With ωB97M-V/SMD//B3LYP-D4, we obtain for the second intermediate in the aqueous cleavage of the Si-O bond of Si(OH)2F-OSi(OH)3 (a cluster model of SiO2) by acid hydrolysis with H3O⁺ (4 further explicit waters, etchant at 1 mol/L, associative path; at this point: adduct) a Wiberg bond index (WBI) for the Si-O bond to the departing group of 0.55, a central Si atomic charge (IAO) of 1.93 e and a q_IAO(leaving O) of -1.05 e.